bare W(110) surface, bis(cyclopentadienyl)dimethylhafnium adsorbed on a full inhibitor layer of butylphosphonic acid (bound by BuPO3H2 → PC4H10O3* + ½ H2; 5.4 per nm²), less one molecule per cell,, 1.48 nm² cell / transition-state theory on r2SCAN+rVV10 (remark: not checked against measurements; its electronic state is in doubt; the reference layer relaxed to a lower form; with estimated vibrations) / log10 of the rate coefficient for molecular desorption in s⁻¹ at 150 °C: 12.7
amorphous SiO2 surface with an OH density of 4.1 nm⁻², (cyclopentadienyl)tris(dimethylamido)hafnium adsorbed on a full inhibitor layer of trimethoxy(propyl)silane (bound by Si(nPr)(OMe)3 + H* → SiC5H13O2* + CH4O; 2.8 per nm²), 1.45 nm² cell / transition-state theory on rev-vdW-DF2//r2SCAN+rVV10 (remark: not checked against measurements; one patch of a glass that a learned potential made; the slab has a lower form; with estimated vibrations) / log10 of the rate coefficient for molecular desorption in s⁻¹ at 150 °C: 12.8
amorphous Si3N4 with surface densities of 4.3 NH2 and 4.3 NH per nm², (cyclopentadienyl)tris(dimethylamido)hafnium adsorbed on a full inhibitor layer of 1,2,4-triazole (bound by triazole + NH2* → C2H2N3* + NH3; 3.4 per nm²), 1.16 nm² cell / transition-state theory on rev-vdW-DF2//r2SCAN+rVV10 (remark: not checked against measurements; one patch of a glass that a learned potential made; the slab has a lower form; with estimated vibrations) / log10 of the rate coefficient for molecular desorption in s⁻¹ at 150 °C: 12.9
amorphous Al2O3 surface with an OH density of 7.2 nm⁻², tricarbonyl(trimethylenemethane)ruthenium adsorbed on a full inhibitor layer of aniline (bound by aniline + OH* → C6H6N* + H2O; 4.5 per nm²), less one molecule per cell,, 1.11 nm² cell / transition-state theory on r2SCAN+rVV10 (remark: not checked against measurements; one patch of a glass that a learned potential made; the slab has a lower form; with estimated vibrations) / log10 of the rate coefficient for molecular desorption in s⁻¹ at 150 °C: 12.6
bare Ru(0001) surface, tetrakis(dimethylamido)hafnium adsorbed on a full inhibitor layer of benzaldehyde (bound by benzaldehyde → C7H5O* + ½ H2; 2.5 per nm²), less one molecule per cell,, 1.57 nm² cell / transition-state theory on r2SCAN+rVV10 (remark: not checked against measurements; the inhibitors move aside, over an unknown barrier; with estimated vibrations) / log10 of the rate coefficient for molecular desorption in s⁻¹ at 150 °C: 11.5
bare TiN(100), tetrakis(dimethylamido)hafnium adsorbed on a full inhibitor layer of butanal (bound by butanal → C4H7O* + ½ H2; 5.6 per nm²), 1.78 nm² cell / transition-state theory on r2SCAN+rVV10 (remark: not checked against measurements; with estimated vibrations) / log10 of the rate coefficient for molecular desorption in s⁻¹ at 150 °C: 12.4
Si(100)-(2×1), with one Cl on each dimer atom, SiCl4 adsorbed, 1.18 nm² cell / transition-state theory on optB88-vdW//r2SCAN+rVV10 (remark: not checked against measurements) / log10 of the rate coefficient for molecular desorption in s⁻¹ at 150 °C: 12.4 / log10 of the rate coefficient for molecular desorption in s⁻¹ at 250 °C: 13.0
amorphous Ta2O5 surface with an OH density of 4.7 nm⁻², H2 adsorbed on a full inhibitor layer of (dimethylamino)trimethylsilane (bound by SiMe3(NMe2) + H* → SiC3H9* + C2H7N; 3.9 per nm²), 1.27 nm² cell / transition-state theory on HSE06-D3(BJ)//r2SCAN+rVV10 (remark: r2SCAN+rVV10 missed its lab check on layers' densities and losses; one patch of a glass that a learned potential made; the slab has a lower form) / log10 of the rate coefficient for molecular desorption in s⁻¹ at 150 °C: 12.4 / log10 of the rate coefficient for molecular desorption in s⁻¹ at 250 °C: 12.4 / log10 of the rate coefficient for molecular desorption in s⁻¹ at 350 °C: 12.3 / log10 of the rate coefficient for molecular desorption in s⁻¹ at 450 °C: 12.3
bare Cu(111), MoO2Cl2 adsorbed on a full inhibitor layer of butanethiol (bound by BuSH → C4H9S* + ½ H2; 6.1 per nm²), 1.48 nm² cell / transition-state theory on r2SCAN+rVV10 (remark: not checked against measurements; with estimated vibrations) / log10 of the rate coefficient for molecular desorption in s⁻¹ at 250 °C: 12.5